We ran DFT-PBEsol on the LaCuOSe(100) surface (P4/nmm) (slab thickness = 8.0 Å) and found that its electron affinity (EA) is 2.3 eV.

We ran DFT-PBE on a (0001) film of Ru (about 9 Å thick, with Ni for the outermost Ru) and found that its workfunction is 4.8 eV.

We ran DFT-PBE on the TaNbCN(11-20) surface (R3m) (slab thickness = 4.7 Å) and found that its workfunction is 4.2 eV.

When Pb_In in InGaPAs (P3m1) (1 out of 9) is calculated with HSE03, the maximum local spin moment is 0.105 μ_B.

We ran DFT-HSE06 on a film, in (110) orientation, of SnPtTe4 (~11 Å thick ({100} of the parent cubic lattice), outermost Pt replaced by Hf) and found that its computed smallest direct gap is 0.591 eV.

When the MnP-type PdGe(001) surface (slab thickness = 6.2 Å) is calculated with DFT-PBEsol, the DOS within ~0.2 eV of E_F is 0.470 states/eV per atom.

We ran DFT-PBE on the (11-20) surface of NdY (R-3m) (3.6 Å film) (remark: not the ground state) and found that its workfunction is 2.8 eV.

We ran DFT-PBEsol on the Co3Ge2(11-20) surface (P-6m2) (slab thickness = 7.7 Å) and found that its workfunction is 4.9 eV.